With MACE-MPA-0 (machine-learned potential), we obtain for Ni7Co2Fe2Mn (space group P2/m) a heat of formation of -0.07 eV atom⁻¹. Calculations on germanium(II) telluride (space group P63/mmc) with DFT-PBE (remark: doubtful: it includes the strain energy of another functional's geometry) yield a heat of formation of 0.01 eV atom⁻¹. When GeTe (R3m) is measured, the formation enthalpy is -33.5 kJ/mol. Calculations on D011 nickel trialuminide with DFT-PBE yield a heat of formation of -0.42 eV atom⁻¹. In experiments on it, the formation enthalpy is -150.7 kJ/mol (ε). With MACE-MPA-0 (machine-learned potential), we obtain for Hf2ZrSr3O9 (space group Cmmm) a heat of formation of -3.46 eV atom⁻¹. With DFT (LDA), we obtain for AgInSn (space group P3m1) (remark: doubtful: it includes the strain energy of another functional's geometry) a heat of formation of 0.05 eV atom⁻¹. With PET-OMat-S (machine-learned potential), we obtain for TiNiSi2 (space group P4/mmm) a heat of formation of -0.50 eV atom⁻¹. Calculations on Mo6W (space group C2/m) with DFT-PBE yield a heat of formation of 0.00 eV atom⁻¹. With DFT-PBE, we obtain for Sn2ZnMgO6 (space group R3) a heat of formation of -1.79 eV atom⁻¹. With rev-vdW-DF2, we obtain for a 2D form of MoWSe3Te (space group Pmn21) (1-layer-thick film) (remark: doubtful: it includes the strain energy of another functional's geometry) a heat of formation of -0.41 eV atom⁻¹. With PET-OMat-S (machine-learned potential), we obtain for NiCo2Rh (space group Pmm2) a heat of formation of 0.03 eV atom⁻¹. With PET-OMat-S (machine-learned potential), we obtain for InNiCoZr2 (space group Cmmm) a heat of formation of -0.46 eV atom⁻¹. With DFT-PBEsol, we obtain for molybdenum monophosphide (space group P63/mmc) (remark: doubtful: it includes the strain energy of another functional's geometry) a heat of formation of -0.70 eV atom⁻¹.